## gas-phase protolysis Mo((CH3)3CN)2(N(CH3)2)2 + HI → Mo((CH3)3CN)2(N(CH3)2)I + HN(CH3)2
PBE0-D3(BJ)//ωB97X-D3(BJ) results
remark: the same calculation in ωB97M-V missed its lab check on transition metals' reaction enthalpies
enthalpy of reaction at 298 K: -90.4 kJ/mol

## gas-phase abstraction reaction of Ga(C2H5)3 with NH2 to give Ga(CH3CH)(C2H5)2 and NH3
r²SCAN-D4//ωB97X-D3(BJ) results
enthalpy of reaction at 298 K: -58.8 kJ/mol

## the gas-phase protolysis NbCp(CO)4 + HCOOH → Nb(HCOO)(CO)4 + CpH
PW6B95-D3(BJ)//ωB97X-D3(BJ) results
remark: the same calculation in ωB97M-V missed its lab check on transition metals' reaction enthalpies
enthalpy of reaction at 298 K: 100.6 kJ/mol

## vapor-phase conversion of HfF4 and SiCl(CH3)3 into HfClF3 and SiF(CH3)3 by exchange of ligands
PW6B95-D3(BJ)//ωB97X-D3(BJ) results
remark: not checked against measurements
enthalpy of reaction at 298 K: -19.2 kJ/mol

## vapor-phase conversion of ScH2Br and AlH3 into ScH3 and AlH2Br by exchange of ligands
ωB97M-V//ωB97X-D3(BJ) results
remark: not checked against measurements
enthalpy of reaction at 298 K: 66.4 kJ/mol
ΔrG(100 °C, 1 bar): 66.8 kJ/mol
ΔrG(200 °C, 1 bar): 66.9 kJ/mol
ΔrG(300 °C, 1 bar): 66.9 kJ/mol
ΔrG(400 °C, 1 bar): 66.9 kJ/mol

## vapor-phase conversion of MoI4 and SiH(CH3)3 into MoHI3 and SiI(CH3)3 by exchange of ligands
PW6B95-D3(BJ)//ωB97X-D3(BJ) results
remark: not checked against measurements
enthalpy of reaction at 298 K: 39.3 kJ/mol

## gas-phase reaction of InF3 with (CH3)2NNH2 to form In(CH3N(CH3)NH)F2 by proton transfer and HF elimination
CCSD(T)//ωB97X-D3(BJ) results
enthalpy of reaction at 298 K: 2.7 kJ/mol

## homogeneous gas-phase protolytic reaction between SiHI2OH and H2O producing SiI2(OH)2 and H2
PBE0-D3(BJ)//ωB97X-D3(BJ) results
enthalpy of reaction at 298 K: -89.6 kJ/mol

## the gas-phase oxidative addition Rh(EtCp)(CO) + HBr → RhH(EtCp)Br(CO)
r²SCAN-D4//ωB97X-D3(BJ) results
remark: the same calculation in ωB97M-V missed its lab check on transition metals' reaction enthalpies
enthalpy of reaction at 298 K: -208.1 kJ/mol

## gas-phase oxidative addition Ru(PhEt) + SiHCl3 → RuH(SiCl3)(PhEt), PhEt: ethylbenzene
PW6B95-D3(BJ)//ωB97X-D3(BJ) (ωB97X-V for some structures) results
remark: the same calculation in ωB97M-V missed its lab check on transition metals' reaction enthalpies; an atom bridges the metal and another atom in the product
enthalpy of reaction at 298 K: -256.2 kJ/mol

## gas-phase protolysis MoH2(EtCp)2 + HCl → MoH(EtCp)2Cl + H2
r²SCAN-D4//ωB97X-D3(BJ) results
remark: the same calculation in ωB97M-V missed its lab check on transition metals' reaction enthalpies
enthalpy of reaction at 298 K: -59.5 kJ/mol

## the gas-phase ligand exchange TaBr5 + GeH4 → TaHBr4 + GeH3Br
PW6B95-D3(BJ)//ωB97X-D3(BJ) results
remark: not checked against measurements
enthalpy of reaction at 298 K: 44.4 kJ/mol

## the gas-phase protolysis Pt(CH3)2CpF + HF → Pt(CH3)CpF2 + CH4
ωB97M-V//ωB97X-D3(BJ) results
remark: this method missed its lab check on transition metals' reaction enthalpies
enthalpy of reaction at 298 K: 30.0 kJ/mol
ΔrG(100 °C, 1 bar): 31.0 kJ/mol
ΔrG(200 °C, 1 bar): 31.4 kJ/mol
ΔrG(300 °C, 1 bar): 31.9 kJ/mol
ΔrG(400 °C, 1 bar): 32.6 kJ/mol

## gas-phase abstraction Pt(MeCp)(CH3)3 + F → Pt(MeCp)(CH2)(CH3)2 + HF
r²SCAN-D4//ωB97X-D3(BJ) results
remark: the same calculation in ωB97M-V missed its lab check on transition metals' reaction enthalpies
enthalpy of reaction at 298 K: -160.6 kJ/mol

## homogeneous gas-phase protolytic reaction between Ta(OH)2I3 and H2O producing Ta(OH)3I2 and HI
PBE0-D3(BJ)//ωB97X-D3(BJ) results
remark: the same calculation in ωB97M-V missed its lab check on transition metals' reaction enthalpies
enthalpy of reaction at 298 K: -3.5 kJ/mol

## gas-phase oxidative-addition pathway from PtCl2(CO)2 + GeH4 to PtH(GeH3)Cl2(CO)2
PW6B95-D3(BJ)//ωB97X-D3(BJ) results
remark: the same calculation in ωB97M-V missed its lab check on transition metals' reaction enthalpies
enthalpy of reaction at 298 K: 33.8 kJ/mol

## vapor-phase conversion of NbBr5 and SiH2Cl2 into NbHBr4 and SiHBrCl2 by exchange of ligands
r²SCAN-D4//ωB97X-D3(BJ) results
remark: not checked against measurements
enthalpy of reaction at 298 K: 16.5 kJ/mol

## homogeneous gas-phase protolytic reaction between Si(OCH3)4 and HI producing SiI(OCH3)3 and CH3OH
PW6B95-D3(BJ)//ωB97X-D3(BJ) results
enthalpy of reaction at 298 K: 26.6 kJ/mol

## gas-phase oxidative-addition pathway from RhH(CO)3 + Cl2 to RhHCl2(CO)3
PW6B95-D3(BJ)//ωB97X-D3(BJ) results
remark: the same calculation in ωB97M-V missed its lab check on transition metals' reaction enthalpies; the path may end in a higher isomer of the product
enthalpy of reaction at 298 K: -198.0 kJ/mol

## gas-phase ligand exchange Ir(acac)(cod) + SiH(CH3)3 → IrH(cod) + Si(CH3)3(OC(CH3)(CHC(CH3)(O))), acac: acetylacetonate, cod: 1,5-cyclooctadiene
r²SCAN-D4//ωB97X-D3(BJ) results
remark: not checked against measurements
enthalpy of reaction at 298 K: 150.3 kJ/mol

## the gas-phase silylation AlF3 + Si2Cl6 → Al(SiCl3)F2 + SiCl3F
ωB97M-V//ωB97X-D3(BJ) results
remark: not checked against measurements
enthalpy of reaction at 298 K: 26.1 kJ/mol
ΔrG(100 °C, 1 bar): 17.0 kJ/mol
ΔrG(200 °C, 1 bar): 14.3 kJ/mol
ΔrG(300 °C, 1 bar): 11.6 kJ/mol
ΔrG(400 °C, 1 bar): 8.9 kJ/mol

## vapor-phase conversion of W(CH3)6 and GeH4 into WH(CH3)5 and GeH3CH3 by exchange of ligands
PBE0-D3(BJ)//ωB97X-D3(BJ) results
remark: not checked against measurements
enthalpy of reaction at 298 K: -35.6 kJ/mol

## gas-phase abstraction Cu(hfac)(cod) + OH → Cu(cyclo[CH2CH2CHCHCH2CHCHCH])(hfac) + H2O, cod: 1,5-cyclooctadiene, hfac: hexafluoroacetylacetonate
r²SCAN-D4//ωB97X-D3(BJ) results
remark: the same calculation in ωB97M-V missed its lab check on transition metals' reaction enthalpies
enthalpy of reaction at 298 K: -140.7 kJ/mol

## the gas-phase reaction Mo(CO)5 + Si(OH)3(Si(OH)3) → Mo(Si(OH)3)2(CO)5, second reactant: a molecular model of an oxygen vacancy, which is an Si-Si bond; surface modeled: silica
ωB97M-V//ωB97X-D3(BJ) results
remark: not checked against measurements
enthalpy of reaction at 298 K: -109.6 kJ/mol
ΔrG(100 °C, 1 bar): -28.2 kJ/mol
ΔrG(200 °C, 1 bar): -6.6 kJ/mol
ΔrG(300 °C, 1 bar): 14.9 kJ/mol
ΔrG(400 °C, 1 bar): 36.1 kJ/mol

## gas-phase protolysis Ti(CH3)2Cp2 + HI → Ti(CH3)Cp2I + CH4
ωB97M-V//ωB97X-D3(BJ) results
remark: this method missed its lab check on transition metals' reaction enthalpies
enthalpy of reaction at 298 K: -181.1 kJ/mol
ΔrG(100 °C, 1 bar): -179.2 kJ/mol
ΔrG(200 °C, 1 bar): -178.2 kJ/mol
ΔrG(300 °C, 1 bar): -176.8 kJ/mol
ΔrG(400 °C, 1 bar): -175.3 kJ/mol

## oxidative addition of NH3 to Rh(hfac)(CO)2 in the gas phase, giving RhH(hfac)(NH2)(CO)2, hfac: hexafluoroacetylacetonate
PBE0-D3(BJ)//ωB97X-D3(BJ) results
remark: the same calculation in ωB97M-V missed its lab check on transition metals' reaction enthalpies
enthalpy of reaction at 298 K: 118.0 kJ/mol

## vapor-phase conversion of TiHBr3 and AlH3 into TiH2Br2 and AlH2Br by exchange of ligands
PW6B95-D3(BJ)//ωB97X-D3(BJ) results
remark: not checked against measurements
enthalpy of reaction at 298 K: 38.5 kJ/mol

## vapor-phase conversion of TaBr5 and SiH2I2 into TaBr4I and SiH2BrI by exchange of ligands
PBE0-D3(BJ)//ωB97X-D3(BJ) results
remark: not checked against measurements
enthalpy of reaction at 298 K: 1.8 kJ/mol

## the gas-phase protolysis Ti(NH2)2Br2 + NH3 → Ti(NH2)3Br + HBr
ωB97M-V//ωB97X-D3(BJ) results
remark: this method missed its lab check on transition metals' reaction enthalpies
enthalpy of reaction at 298 K: 73.4 kJ/mol
ΔrG(100 °C, 1 bar): 76.2 kJ/mol
ΔrG(200 °C, 1 bar): 76.2 kJ/mol
ΔrG(300 °C, 1 bar): 76.0 kJ/mol
ΔrG(400 °C, 1 bar): 75.5 kJ/mol

## the gas-phase protolysis ScH2Cl + H2 → ScH3 + HCl
r²SCAN-D4//ωB97X-D3(BJ) results
remark: the same calculation in ωB97M-V missed its lab check on transition metals' reaction enthalpies
enthalpy of reaction at 298 K: 230.2 kJ/mol

## gas-phase addition W((CH3)3CN)2(N(CH3)2)2 + SiH2Cl2 → W(SiH2ClNC(CH3)3)((CH3)3CN)(N(CH3)2)2Cl
ωB97M-V//ωB97X-D3(BJ) results
remark: not checked against measurements
enthalpy of reaction at 298 K: -64.5 kJ/mol
ΔrG(100 °C, 1 bar): 17.9 kJ/mol
ΔrG(200 °C, 1 bar): 39.3 kJ/mol
ΔrG(300 °C, 1 bar): 60.3 kJ/mol
ΔrG(400 °C, 1 bar): 81.1 kJ/mol

## vapor-phase conversion of TaH3(CH3O)2 and SiH4 into TaH4(CH3O) and SiH3OCH3 by exchange of ligands
r²SCAN-D4//ωB97X-D3(BJ) results
remark: not checked against measurements
enthalpy of reaction at 298 K: 128.2 kJ/mol